{"formula": "hafnium titanium palladium antimonide HfTi2Pd4Sb4", "sg": "I-42m", "case": "(110) surface plane, HfPd2Sb2 termination above Pd, from the bulk band edges", "xc": "HSE", "VBM depth below vacuum [eV]": 4.9}
{"formula": "europium bismuth sulfide Eu2BiS4", "sg": "Pnma", "case": "(101) surface plane, S termination above Bi and Eu", "xc": "r²SCAN", "magnetization integrated within the sphere around each topmost Eu atom [Bohr magnetons]": 6.56}
{"formula": "podlesnoite (BaCa2(CO3)2F2)", "case": "K substitutional on Ba", "xc": "r2SCAN with HSE06 band edges", "remark": "further charges may be stable", "emission bandwidth at 300 K for electron capture by a center of charge 0 [eV]": 0.78}
{"formula": "double perovskite La2MgGeO6", "case": "Zr substitutional on La", "xc": "r2SCAN with HSE06 band edges", "number of singly occupied orbitals in the +1 charge state": 0.00, "number of singly occupied orbitals in the 0 charge state": 1, "number of singly occupied orbitals in the -1 charge state": 0.00, "number of singly occupied orbitals in the -2 charge state": 1, "number of singly occupied orbitals in the -3 charge state": 0.00}
{"formula": "Cu2GaAlTe4", "sg": "I-4", "case": "(110) surface, ending in CuGaTe2 over CuAlTe2, from the bulk band edges", "xc": "r2SCAN+rVV10", "electron affinity (EA) [eV]": 3.9}
{"formula": "lithium rhenium oxide Li5ReO6", "sg": "C2/m", "case": "Mo substitutional on Re", "xc": "HSE", "(3+/1+) thermodynamic transition level above the valence band edge [eV]": 1.06, "(3+/1+) thermodynamic transition level below the conduction band edge [eV]": 2.54, "(1+/1-) thermodynamic transition level above the valence band edge [eV]": 1.42, "(1+/1-) thermodynamic transition level below the conduction band edge [eV]": 2.18}
{"formula": "strontium iron oxide Sr3Fe2O8", "sg": "C2/m", "case": "(110) surface plane, half a plane of Sr termination above Sr and O", "xc": "r²SCAN", "surface formation energy [J/m^2]": 0.6}
{"formula": "InOF (indium oxide fluoride)", "sg": "Pmmn", "xc": "r2SCAN+rVV10", "calculated monolayer band gap [eV]": 2.99, "calculated E_g,dir (monolayer) [eV]": 3.11}
{"formula": "BN", "case": "Si migration by the vacancy mechanism, zinc-blende, on B's site, paired with a vacancy of B, charge -2", "xc": "HSE", "remark": "this method missed its lab check", "activation energy for 3D migration [eV]": 3.87}
{"formula": "Na14Mn2O9", "sg": "P-3", "case": "(10-10) surface, ending in Na2MnO2 over NaO, from the bulk band edges", "xc": "HSE", "VBM depth below vacuum [eV]": 3.4}
{"formula": "Tm2OS2(100) slab", "sg": "P21/c", "case": "S termination above Tm", "xc": "r²SCAN", "remark": "4f levels left out", "filled surface-state level above E_v [eV]": 0.56, "directionally averaged tensile surface stress [N/m]": 0.5}
{"formula": "Al2TeSe2", "sg": "I41md", "case": "Te-on-Al antisite defect", "xc": "r2SCAN+rVV10 with HSE06 band edges", "remark": "further charges may be stable", "number of singly occupied orbitals in the +1 charge state": 0.00, "number of singly occupied orbitals in the 0 charge state": 1, "number of singly occupied orbitals in the -1 charge state": 0.00, "number of singly occupied orbitals in the -3 charge state": 0.00}
{"formula": "CoPO3F·3H2O", "sg": "P-1", "case": "(101) surface, ending in 2 H (out of OH2) over O, FH, O (out of OH2) and OH, from the bulk band edges", "xc": "r2SCAN+U+rVV10", "VBM depth below vacuum [eV]": 6.2}
{"formula": "Tb2S3 (diterbium trisulfide)", "sg": "Pnma", "case": "F substitutional on S, Wyckoff 4c, x = 0.27, y = 0.25, z = 0.2", "xc": "HSE", "remark": "4f levels left out", "(1+/0) thermodynamic transition level above the valence band edge [eV]": 1.30, "(1+/0) thermodynamic transition level below the conduction band edge [eV]": 0.02}
{"formula": "ordered AgAlSe0.5S1.5", "sg": "C2", "case": "neutral vacancy on the Ag sublattice, silver chemical potential at its upper limit", "xc": "r²SCAN", "E_form [eV]": 1.2}
{"formula": "K4GeSe4", "sg": "P-43n", "case": "Ge vacancy, site 6c at 0.25 0.5 0, in the growth that favours it most", "xc": "r2SCAN+rVV10 with HSE06 band edges", "remark": "further charges may be stable", "formation energy E_f of the defect with charge -4 for a Fermi level at the top of the valence band [eV]": 12.37}
{"formula": "Zr8C2N3", "sg": "C2/m", "case": "(001) surface, ending in half a plane of N over Zr", "xc": "r²SCAN", "displacement of surface nitrogen atoms away from the middle of the slab [Å]": -0.57}
{"formula": "ZB gallium monoarsenide", "case": "N substitutional on As complexed with Li at an interstitial site", "xc": "r²SCAN", "remark": "the host may rearrange around N_As–Li_i(-1)", "(1+/1-) thermodynamic transition level above the valence band edge [eV]": 0.95}
{"formula": "ordered Mg0.2Cd0.8Te", "sg": "R3m", "case": "self-trapped hole", "xc": "r2SCAN+rVV10", "remark": "no self-trapped carrier was found", "self-trapping energy [eV]": 0.00}
{"formula": "intermetallic Pd3CuAl4(10-11) slab", "sg": "R3", "case": "CuAl termination above PdAl", "xc": "r²SCAN", "WF [eV]": 4.3}
{"formula": "ordered Cd0.75Zn0.25Te", "sg": "P-43m", "case": "Te interstitial", "xc": "r2SCAN+rVV10 with HSE06 band edges", "number of singly occupied orbitals in the +1 charge state": 1, "number of singly occupied orbitals in the 0 charge state": 0.00}
{"formula": "Ba3SnTeS4", "sg": "Cmcm", "case": "vacancy on the Sn sublattice, in the growth regime where the defect forms most readily", "xc": "r2SCAN+rVV10 with HSE06 band edges", "remark": "further charges may be stable", "formation energy E_f of the defect with charge +2 for a Fermi level at the top of the valence band [eV]": 0.35, "formation energy E_f of the defect with charge +1 for a Fermi level at the top of the valence band [eV]": 1.36, "formation energy E_f of the defect with charge 0 for a Fermi level at the top of the valence band [eV]": 1.92, "formation energy E_f of the defect with charge -2 for a Fermi level at the top of the valence band [eV]": 4.80, "formation energy E_f of the defect with charge -4 for a Fermi level at the top of the valence band [eV]": 8.19}
{"formula": "ZrOTe", "sg": "P4/nmm", "case": "F on Te's site", "xc": "HSE", "remark": "further charges may be stable", "(1+/0) thermodynamic transition level above the valence band edge [eV]": 1.25, "(1+/0) thermodynamic transition level below the conduction band edge [eV]": 0.04}
{"formula": "AgSbTeO6(10-12) slab", "sg": "P-31c", "case": "2 O termination above 2 O and SbTe, from the bulk band edges", "xc": "r²SCAN", "VBM depth below vacuum [eV]": 6.8}